At the PBEsol level, Ta<sub>5</sub>Mn<sub>2</sub> (I4/mmm) shows an atomic volume of 15.6 Å³ per atom.
At the SevenNet-0 (machine-learned potential) level, ReBaF<sub>6</sub> (R-3m) (remark: without LO-TO splitting) shows a top zone-centre optical mode of 584 cm⁻¹.
At the GW (G0W0 from PBE) level, Ga<sub>3</sub>Mg (Pm-3m) (remark: doubtful) shows an average Fermi velocity of 12.88 10⁵ m/s.
At the HSE06 level, AuCu2GeTe4 (Fmm2) shows a calculated energy gap of 0.00 eV.